Computed values

Within r2SCAN meta-GGA, O-deficient site (V_O) with added N close to the a-Al2O3/a-SiO2 interface (d_int = 1.2 Å (in a-Al2O3, from interface #1)) (remark: one site in one model; one charge is only metastable; the glass itself may hold the carrier; includes a wider rearrangement of the stack; the same calculation in HSE06 missed its lab check) is found to have a +3/+2 CTL referenced to the VBM of amorphous Al2O3 of -0.79 eV.